Compound, Space group, System, Method, Work function [eV]
(201) La₂BC surface, C2/m, -, DFT-r2SCAN, 2.59
Mg3Pt, Pm-3m, (110) surface, DFT-r2SCAN, 3.17
Ti3Ni20B6, Fm-3m, "(111) surface, no spin", DFT-r2SCAN, 4.70
ErAl3Ge3, R-3, (0001) surface, DFT-r2SCAN, 2.25